Calculated properties

PBEsol predicts that rhombohedral PdAu (space group R-3m) (-1.5% biaxial strain in the (10-10) plane) has a density of states within about 0.2 eV of the Fermi energy of 0.658 states/eV per atom, a mean Fermi speed of 5.031 10⁵ m/s, an elastic strain energy of 5.718 meV/atom and an average of the two in-plane principal stresses (tension taken as positive) of -3.824 GPa.